Task: estimate the MACE-MPA-0 (machine-learned potential) result for Hf$_2$VNi (P4/mmm).
Answer: enthalpy of formation -0.2 eV atom⁻¹

Task: estimate the PET-OMat-S (machine-learned potential) result for zirconium monoarsenide (P6$_3$/mmc) (starting from the NiAs-type structure).
Answer: enthalpy of formation -1.1 eV atom⁻¹

Q: What does r²SCAN give for CuCo$_6$Ni$_5$ (P3m1) (remark: doubtful: it includes the strain energy of another functional's geometry)?
A: The enthalpy of formation is 0.0 eV atom⁻¹.

Task: estimate the rev-vdW-DF2 result for Ti$_3$Ta$_3$Al$_2$C$_4$ (P$\bar{3}$m1).
Answer: enthalpy of formation -0.8 eV atom⁻¹

Task: estimate the r²SCAN result for GaBPSb (R3m).
Answer: enthalpy of formation -0.1 eV atom⁻¹

Task: estimate the GGA-PBE result for MnVAs$_2$ (P$\bar{3}$m1).
Answer: enthalpy of formation -0.3 eV atom⁻¹

Q: What does r²SCAN give for Ba$_2$PbAs$_2$ (Cmc2$_1$) (remark: doubtful: it includes the strain energy of another functional's geometry)?
A: The enthalpy of formation is -1.1 eV atom⁻¹.

Task: estimate the GGA-PBE result for NbMoN$_2$ (P$\bar{6}$m2) (remark: doubtful: it includes the strain energy of another functional's geometry).
Answer: enthalpy of formation -0.8 eV atom⁻¹

Q: What does PBE+D3 give for Cd$_6$SeTe$_5$ (Cm) (remark: doubtful: it includes the strain energy of another functional's geometry)?
A: The enthalpy of formation is -0.4 eV atom⁻¹.

Q: What does DFT-LDA give for GaNbP$_2$I$_2$ (P2/m) (remark: doubtful: it includes the strain energy of another functional's geometry)?
A: The enthalpy of formation is -0.3 eV atom⁻¹.

Q: What does GGA-PBE give for Ir$_2$Pt$_2$GeSi$_3$ (Pm)?
A: The enthalpy of formation is -0.7 eV atom⁻¹.

Task: estimate the rev-vdW-DF2 result for olivine LiFeAsO4 (Pnma) (remark: doubtful: it includes the strain energy of another functional's geometry).
Answer: enthalpy of formation -1.5 eV atom⁻¹

Q: What does GGA-PBE give for a sheet of MoReSe4?
A: The enthalpy of formation is -0.4 eV atom⁻¹.

Q: What does LAK give for Hf$_2$CGe (Imm2) (remark: doubtful: it includes the strain energy of another functional's geometry)?
A: The enthalpy of formation is -0.1 eV atom⁻¹.

Task: estimate the DFT-LDA result for silicon carbide (P$\bar{6}$m2).
Answer: enthalpy of formation 1.0 eV atom⁻¹
When SiC (β, F-43m) is measured, the formation enthalpy is -65 kJ/mol (298.15 K).

Task: estimate the DFT-LDA result for TiVW$_2$N$_2$ (C222$_1$) (remark: doubtful: it includes the strain energy of another functional's geometry).
Answer: enthalpy of formation -0.9 eV atom⁻¹

Q: What does LAK give for Ga3NPSb (P3m1)?
A: The enthalpy of formation is -0.1 eV atom⁻¹.

Task: estimate the vdW-DF result for Cu$_4$CoPtNi$_2$ (P4/mmm) (remark: doubtful: it includes the strain energy of another functional's geometry).
Answer: enthalpy of formation 0.1 eV atom⁻¹

Task: estimate the MACE-MPA-0 (machine-learned potential) result for LiScO2 (P41212).
Answer: enthalpy of formation -3.0 eV atom⁻¹

Q: What does r²SCAN give for La$_7$Pd$_3$ (P6$_3$mc)?
A: The enthalpy of formation is -0.5 eV atom⁻¹.

Task: estimate the r²SCAN result for Ta$_3$NbN$_4$O$_4$ (Cm).
Answer: enthalpy of formation -2.1 eV atom⁻¹

Task: estimate the DFT-LDA result for CoCuSi$_2$ (Pmn2$_1$) (remark: doubtful: it includes the strain energy of another functional's geometry).
Answer: enthalpy of formation -0.2 eV atom⁻¹

Q: What does PBE+D3(BJ) give for Zn3InAlO6 (R3m) (remark: doubtful: it includes the strain energy of another functional's geometry)?
A: The enthalpy of formation is -1.6 eV atom⁻¹.

Q: What does DFT-LDA give for PdPtSe$_2$ (R3m)?
A: The enthalpy of formation is -0.3 eV atom⁻¹.

Q: What does DFT-LDA give for IrCo2NiAl4 (Pmm2) (remark: doubtful: it includes the strain energy of another functional's geometry)?
A: The enthalpy of formation is -0.7 eV atom⁻¹.

Q: What does rev-vdW-DF2 give for GaCI (P$\bar{3}$m1)?
A: The enthalpy of formation is 0.2 eV atom⁻¹.

Q: What does DFT-LDA give for TlGaPAs (Pmm2)?
A: The enthalpy of formation is -0.1 eV atom⁻¹.

Q: What does r2SCAN+rVV10 give for Cd5SSe3Te (Imm2)?
A: The enthalpy of formation is -0.7 eV atom⁻¹.

Task: estimate the GGA-PBEsol result for GeSi3C4 (Amm2).
Answer: enthalpy of formation -0.1 eV atom⁻¹

Q: What does BLYP give for Zr$_3$Si (P4$_2$/n) (remark: doubtful: it includes the strain energy of another functional's geometry)?
A: The enthalpy of formation is -0.5 eV atom⁻¹.
As measured, Zr3Si (P42/n) has a formation enthalpy of -52 kcal/mol, or -0.564 eV/atom (single crystal, 298.15 K).

Q: What does GGA-PBE give for Hf2Ti3Mo3N8 (Pm)?
A: The enthalpy of formation is -1.2 eV atom⁻¹.

Task: estimate the r²SCAN result for MgSnO$_2$ (P4mm) (remark: doubtful: it includes the strain energy of another functional's geometry).
Answer: enthalpy of formation -1.9 eV atom⁻¹